Computed values

| formula | space group | system | functional | remark | result |
|---|---|---|---|---|---|
| NpNbO4 | C2/c | - | the Hubbard-I limit (on PBEsol, with multiplets scaled as the lanthanides' are) | - | f ion's valence in the Hubbard-I limit 3; energy to bring an electron from the filled bands into the f shell, in the Hubbard-I limit 6.6 eV |
| Ni-Zn-Ga compound NiZnGa | P4<sub>2</sub>/mmc | - | r2SCAN | - | shear modulus 58 GPa; Young's modulus 149 GPa |
| anti-rutile Ti<sub>2</sub>N(110) surface | - | - | r2SCAN | - | adsorption energy of H by r2SCAN -1.30 eV |
| Sr3MoN4 | Pbca | - | r2SCAN | - | density 4.67 g/cm³; energy above competing phases -65 meV/atom; cohesive energy 4.89 eV/atom |
| Be<sub>2</sub>AlO<sub>2</sub>N | Cmc2<sub>1</sub> | - | HSE06 | - | formation energy -2.32 eV/atom |
| HfZnAl2 | P4/mmm | (111) surface, slab: large | BEEF-vdW, on RPBE's structures | - | adsorption energy of H by BEEF-vdW -0.412 eV |
| magnesium cobalt germanide MgCo<sub>2</sub>Ge<sub>2</sub> | I4/mmm | - | r2SCAN | - | magnetic moment 0.00 μB/atom |
| iron aluminum germanide Fe<sub>6</sub>AlGe | P4/mmm | - | r2SCAN | - | magnetic moment 1.43 μB/atom |
| Al<sub>17</sub>O<sub>21</sub>N<sub>3</sub> | P1 | Cu substitutional on Al (CuAl) | the study of a defect (r2SCAN, along one configuration coordinate) | - | width of the defect's emission band at half its height, at 300 K 0.68 eV; defect's Huang-Rhys factor 11.9 |
| magnesium hafnium tantalum nitride Mg<sub>2</sub>HfTa<sub>3</sub>N<sub>6</sub> | P6<sub>3</sub>/mcm | (11-22) face | r2SCAN | - | work function 4.07 eV |
| Co-Pt compound CoPt<sub>7</sub> | Fm-3m | - | r2SCAN | - | magnetic moment 0.57 μB/atom |
| copper zinc tin sulfide Cu<sub>2</sub>ZnSnS<sub>4</sub> | I-42m | (001) face | r2SCAN+rVV10 | may be polar | surface energy 1.32 J/m2 |
| cerium palladium arsenide CePdAs | P6<sub>3</sub>/mmc | - | r2SCAN | the magnetic order is undecided | magnetic moment 0.34 μB/atom |
| Sr<sub>3</sub>Ga<sub>3</sub>Ge<sub>2</sub>SbO<sub>14</sub> | P321 | - | HSE06 | - | theoretical least direct gap 5.18 eV; theoretical band gap with spin-orbit coupling 5.05 eV; density 5.10 g/cm³; energy above competing phases -26 meV/atom |
| calcium tin technetium oxide Ca<sub>7</sub>Sn<sub>16</sub>TcO<sub>32</sub> | Cm | - | r2SCAN | - | density 5.40 g/cm³; cohesive energy 4.90 eV/atom |
| Ta-Be compound TaBe<sub>12</sub> | I4/mmm | (110) face | r2SCAN | - | surface energy 2.52 J/m2 |
| SrGaSiH | P3m1 | - | r2SCAN+rVV10 | - | density 4.19 g/cm³; energy above competing phases -21 meV/atom; cohesive energy 3.56 eV/atom |
| hafnium tantalum selenide HfTaSe | P4/nmm | - | r2SCAN | - | magnetic moment 0.00 μB/atom |
| YBiTe3 | R3m | - | the study of doping limits (r2SCAN+rVV10, against HSE06's band edges) | - | p-type doping limit above the valence-band top -0.01 eV; n-type doping limit below the conduction-band bottom 0.42 eV |
| copper hafnium oxide CuHf<sub>15</sub>O<sub>32</sub> | P1 | - | r2SCAN | - | density 10.13 g/cm³; energy above competing phases 66 meV/atom; cohesive energy 7.49 eV/atom |
| Ti<sub>2</sub>BN | Cmcm | - | r2SCAN+rVV10 | - | theoretical band gap 0.00 eV |
| calcium platinum germanide CaPtGe | Pnma | face: (1 0 1) | r2SCAN | - | mean surface energy of the equilibrium shape 0.91 J/m²; share of the equilibrium shape on its main form of face 44.5 %; flatness of the equilibrium shape 1.1; elongation of the equilibrium shape 1.2; sphericity of the equilibrium shape 0.91; formation energy of a 5 nm particle -0.833 eV per atom |
| Co2VSe3 | P21/m | - | r2SCAN+rVV10 | - | largest atomic moment 2.09 μB; magnetisation 0.00 T; size of the spin polarisation at Fermi level 0.00 % |
| beta-Si<sub>3</sub>N<sub>4</sub> | - | - | a search for surface states (r2SCAN) | - | theoretical reach of empty surface states into the gap 1.81 eV; theoretical reach of filled surface states into the gap 0.84 eV; theoretical part of the gap that surface states fill 2.65 eV |
| hafnium zirconium nitride Hf<sub>5</sub>ZrN<sub>6</sub> | C2/m | (10-1) face | r2SCAN | - | work function 2.14 eV |
| vanadium aluminum bismuth antimonide VAl<sub>31</sub>Bi<sub>16</sub>Sb<sub>16</sub> | C2 | - | HSE06 | - | theoretical band gap 1.19 eV |
| lithium silver indium sulfide LiAgIn<sub>2</sub>S<sub>4</sub> | I-4 | - | r2SCAN+rVV10 | - | theoretical band gap 1.73 eV |
| Gd-Co-Ga compound GdCoGa<sub>2</sub> | Cmcm | - | r2SCAN | - | volume 17.4 Å³/atom |
| GdMnTeO<sub>6</sub> | C2/c | - | r2SCAN | - | density 6.32 g/cm³; energy above competing phases 22 meV/atom; cohesive energy 5.14 eV/atom |
| Cu<sub>2</sub>CdSnSeS<sub>3</sub> | Cm | - | an optimally tuned hybrid (PBE-based) | - | tuned share of exact exchange at short range 26.2 %; spread of the Wannier function that it's tuned on 0.72 Å² |
| Ba(O<sub>2</sub>)<sub>2</sub> | P-1 | - | HSE06 | - | formation energy -1.08 eV/atom |
| monoclinic Nb<sub>6</sub>C<sub>5</sub> | - | dilute-limit Bi incorporation | PBEsol | - | heat of solution of Bi on Nb's site 5.53 eV; heat of solution of Bi on Nb's site at saturation 5.53 eV; change of volume by one atom of Bi on Nb's site 8.9 Å³ |